Calculated properties

crystal & system & theory & remark & log10(A / s⁻¹) for the reaction from the adsorbed state at 250 °C & lg(k/s⁻¹) for the reaction starting from the adsorbed state, 250 °C \\
\hline
a-SiO2 with an OH site density of 4.1 sites/nm² & reaction O-H* + Mo(PhEt)2 → O-Mo(PhEt)(PhEt·H)* (Mo(PhEt)2 = bis(ethylbenzene)molybdenum) at a full inhibitor layer of trimethoxy(propyl)silane (bound by Si(nPr)(OMe)3 + H* → SiC5H13O2* + CH4O; 2.8 per nm²), cell footprint 1.45 nm², gas pressure set to 10 Pa & transition-state theory on r2SCAN+rVV10 & not checked against measurements; an unconfirmed saddle; one patch of a glass that a learned potential made; the slab has a lower form; with estimated vibrations & 12.7 & -26.5 \\
bare Ru(0001) & reaction SiMe3(NHSiMe3) → Si2C5H16N* + CH3* (SiMe3(NHSiMe3) = hexamethyldisilazane), 1.01 nm² cell, gas at 10 Pa & transition-state theory on r2SCAN+rVV10 & this method missed its lab check on sticking probabilities; with estimated vibrations & 10.5 & 5.9 \\
0.50 ML O/W(110) in the (2×1) phase (3-fold hollow sites) & reaction SiMe3(NMe2) → SiMe3* + NMe2* (SiMe3(NMe2) = (dimethylamino)trimethylsilane), cell footprint 1.13 nm², gas pressure set to 10 Pa & transition-state theory on r2SCAN+rVV10 & this method missed its lab check on sticking probabilities; with estimated vibrations & 10.3 & 4.0 \\